Simulation summary

Task: estimate the r2SCAN+rVV10 result for a-Al0.78Hf0.12Sr0.1O1.51 (remark: a learned potential made the glass).
Answer: density d 4.13 g/cm³